DFT results

With HSE, we obtain for CsAgS3 (C2/c) an enthalpy of formation of -0.5 eV atom⁻¹. With r2SCAN+SOC, we obtain for a neutral In vacancy (next to 1 Au, 3 Pd and 6 Sn) in PdAu3In3Sn3 (P3m1) (30-atom cell, from the pure elements) (remark: doubtful: it includes the strain energy of another functional's geometry) an E_form of 1.3 eV. With SevenNet-0 (machine-learned potential), we obtain for a Hf dopant on a Ti site (HfTi) in Ti2ZnN MAX phase (1/16 substitution) a substitution energy E_sub of 0.2 eV. Calculations on Sc5AgS8 (#216) with r²SCAN yield a V/N of 22 Å³/atom. Calculations on a SiGe(001) slab (#91) (12.5 Å layer with hydrogen surface passivation) with HISS yield a theoretical VBM–CBM gap of 1.9 eV. Experiment gives Si0.5Ge0.5 (alloy, amorphous) an optical gap of 1.43 eV (film, hydrogenated a-Si,Ge:H, about 50 at.% Ge, magnetron sputtered, Tauc plot). Calculations on a Mg2YAs2(0001) slab (#164) (13.7 Å thick film) with HSEsol yield a mean density of states in a window of roughly ±0.2 eV centred on EF of 0.373 states/eV per atom. Calculations on a Co dopant on a Hg site (CoHg) in cinnabar mercury(II) telluride (1/12 substitution) with DFT-LDA yield a total spin magnetic moment of the cell of 3.002 Bohr magnetons and a highest spin moment of any atom of 2.059 Bohr magnetons. With SevenNet-0 (machine-learned potential), we obtain for neutral interstitial Cu (Cu_i) in Rb3AlF6 (#87) (30-atom host supercell, chemical potentials taken from the elemental phases) an E_form of 3.0 eV. Calculations on an Y5Ru4Ni(101) slab (#123) (9.9 Å thick film) with DFT-LDA (remark: doubtful: it includes the strain energy of another functional's geometry) yield a surface energy of 2.3 J/m². Calculations on a slab cut parallel to the (11-20) plane of YCuP (film thickness ~8 Å, plane indexed on the ordered lattice, Au replacing the outermost Cu atoms) with HISS yield a theoretical VBM–CBM gap of 0.0 eV. With MS-B86bl, we obtain for a LaRhAsF(100) slab (#129) (12.0 Å thick film) a mean density of states in a window of roughly ±0.2 eV centred on EF of 0.293 states/eV per atom. Calculations on the (110) surface of V4WIr5 (P4/mmm) (7.7 Å film) with r²SCAN yield an average distance from each atom to its closest neighbor of 2.577 Å, a distance between the top and bottom atomic planes of the slab of 5.750 Å and a shortest interatomic distance d_min of 2.544 Å. Calculations on a N dopant on an O site (NO) (site 1 of 4) in Zn2Si3O8 (#12) (1/24 substitution) with HISS (remark: doubtful) yield a theoretical width of the largest electronic gap close to EF of 4.107 eV. Calculations on Hf8InGa3C4 (Imm2) with PET-OMat-S (machine-learned potential) yield a maximum phonon frequency at Γ (simulation cell) of 614.0 cm⁻¹ and a Hf2GaC–Hf2InC mixing energy (P63/mmc endmembers as reference) of 6.177 meV per atom. Calculations on the (001) surface of SrH4N2 (I41/amd) (13.6 Å film) with r²SCAN yield an electron affinity of 1.5 eV. With r²SCAN, we obtain for a La2PdNiSb2(11-20) slab (#187) (9.0 Å thick film) an electron affinity of 3.5 eV. With GGA-PBEsol, we obtain for a neutral Ce vacancy defect (VCe) in Sr2CeIrO6 (#14) (supercell of 40 atoms) (remark: doubtful) a mean radial displacement of the defect's first coordination shell (positive outward) of 0.122 Å and a max. displacement of host atoms of 0.413 Å. Calculations on a freestanding sheet of cobaltous bromide (CoBr2) (#164) (N = 2 layers) with HSE yield a magnetization M of 1.0 μ_B/atom. With mBJ, we obtain for K2Al2As2O (#2) a theoretical VBM–CBM gap of 2.7 eV. With r²SCAN, we obtain for a neutral Pd vacancy defect (VPd) (12-fold site) in Pd5HgP (#123) (supercell of 28 atoms) a mean radial displacement of the defect's first coordination shell (positive outward) of -0.025 Å and a max. displacement of host atoms of 0.092 Å. Calculations on Bi4As3 (#166) with r²SCAN yield a mean density of states in a window of roughly ±0.4 eV centred on EF of 0.506 states/eV per atom. Calculations on a Ni2AuIn2(100) slab (#127) (6.9 Å thick film) with GGA-PBEsol (remark: doubtful: the k-mesh, or the interpolation on it, may be too coarse) yield an E_vac − EF of 4.3 eV. With HSE, we obtain for a Ta2NbMo5(100) slab (#139) (4.5 Å thick film) an E_vac − EF of 4.5 eV. Calculations on a Pt3Sn4(001) slab (#12) (10.8 Å thick film) with HSE yield an E_vac − EF of 4.6 eV.